Within PET-OMat-S (machine-learned potential), SnPbSi4CGe5 in R3, #146 (remark: doubtful: the cell and its end members may not have kept one structure) is found to have an enthalpy of mixing ΔH_mix from the R3 end members Sn2Si4CGe5 and Pb2Si4CGe5 of 26.53 meV atom⁻¹.